* Hf2Se3Te (space group P3m1), neutral Se vacancy (site 2 of 3), 24-atom cell: PBE+D3(BJ) average outward breathing displacement of the defect's nearest neighbours 0.017 Å, maximum host-atom displacement Δr_max 0.037 Å
* ordered K0.5Na0.5Ta0.5Nb0.5O3 (space group R3m, no. 160): DFT (PBE) V/N 12.9 Å³/atom